formula, space group, system, method, remark, result
m-hafnium oxide, -, "In_{Hf}–Hᵢ center, charge state 0", DFT-r2SCAN, such values missed their lab check, "initial-state O 1s BE shift vs. pristine bulk (one atom, 3.3 Å from defect center) 0.14 eV; initial-state O 1s BE shift vs. pristine bulk (one atom, 3.4 Å from defect center) -0.07 eV; initial-state O 1s BE shift vs. pristine bulk (one atom, 3.6 Å from defect center) 0.00 eV; initial-state O 1s BE shift vs. pristine bulk (one atom, 4.7 Å from defect center) 0.16 eV; initial-state O 1s BE shift vs. pristine bulk (one atom, 4.8 Å from defect center) 0.14 eV; initial-state O 1s BE shift vs. pristine bulk (one atom, 5.1 Å from defect center) 0.19 eV"
ordered Hf₀.₅Zr₀.₅O₂, "Pc, monoclinic", "Ge_{Hf} center, polar o-phase, (001) planes stacked Hf/Zr/Hf/Zr, q = -2", DFT-r2SCAN, such values missed their lab check, "initial-state ΔEB(O 1s), defective minus perfect crystal, for a single atom 2.0 Å from the defect centre (lower signed value of 2 site types there) -0.28 eV; O 1s BE(defective) − BE(pristine), initial state only, single atom, higher-valued of 2 kinds of site at 2.0 Å from the defect centre -0.16 eV; initial-state O 1s BE shift vs. pristine bulk (one atom, 2.1 Å from defect center) -0.27 eV; initial-state O 1s BE shift vs. pristine bulk (one atom, 2.4 Å from defect center) -0.70 eV; initial-state O 1s BE shift vs. pristine bulk (one atom, 2.5 Å from defect center) -0.63 eV; initial-state ΔEB(O 1s), defective minus perfect crystal, for a single atom 2.7 Å from the defect centre (lower signed value of 2 site types there) -0.85 eV"
α-quartz SiO2, P3221, "Cd on Si's site, charge -2", DFT-r2SCAN, such values missed their lab check, "initial-state O 1s BE shift vs. pristine bulk (one atom, 4.0 Å from defect center) -1.41 eV"
monoclinic ZrO2, P21/c, "interstitial F, charge -1", DFT-r2SCAN, such values missed their lab check, "initial-state O 1s BE shift vs. pristine bulk (one atom, 2.3 Å from defect center) -0.49 eV; initial-state ΔEB(O 1s), defective minus perfect crystal, for a single atom 2.4 Å from the defect centre (lower signed value of 2 site types there) -0.36 eV; initial-state O 1s core-level binding energy shift relative to the pristine crystal, averaged over 2 atoms at 2.4 Å from the defect center (higher value of 2 inequivalent site types at that distance) -0.29 eV; initial-state O 1s BE shift vs. pristine bulk (one atom, 2.5 Å from defect center) -0.33 eV; initial-state O 1s BE shift vs. pristine bulk (one atom, 2.6 Å from defect center) -0.12 eV; initial-state O 1s BE shift vs. pristine bulk (one atom, 2.8 Å from defect center) -0.20 eV"